Zn(NH2)F (I212121) by r2SCAN+rVV10 → bulk modulus B0 27 GPa
InVRu₂ (Fm3̄m) by r2SCAN+rVV10 → bulk modulus B0 239 GPa
ScBi₂O₄I (P4/mmm) by r2SCAN+rVV10 → bulk modulus B0 83 GPa
V₄Cr₂N₇ (P6̄m2) by r2SCAN → bulk modulus B0 325 GPa
TaHfC₂ (P4/nmm) by r2SCAN → bulk modulus B0 290 GPa
Rh₃Ni₂ (P2₁/m) by r2SCAN → bulk modulus B0 230 GPa
AgPS₃ (P4₂/mnm) by r2SCAN+rVV10 → bulk modulus B0 21 GPa
ZnSO4 (Pnma) by r2SCAN → bulk modulus B0 80 GPa
Ti6PdAu (P4/mmm) by r2SCAN → bulk modulus B0 135 GPa
CdBiO₂Br (Amm2) by r2SCAN+D4 → bulk modulus B0 57 GPa
Mg2In12Sn10PTe23 (Imm2) by r2SCAN+rVV10 → bulk modulus B0 48 GPa
ordered Ba₀.₂Ca₀.₈O (I4/m) by r2SCAN → bulk modulus B0 102 GPa
CdLi₂SiS₄ (I4̄2m) by r2SCAN+rVV10 → bulk modulus B0 31 GPa
TiCu₂Cs₂GeS₆ (C2) by r2SCAN+rVV10 → bulk modulus B0 20 GPa
HfTiGa4 (I-4m2) by r2SCAN → bulk modulus B0 116 GPa
AgIn5Se8 (Pmma) by r2SCAN+rVV10 → bulk modulus B0 62 GPa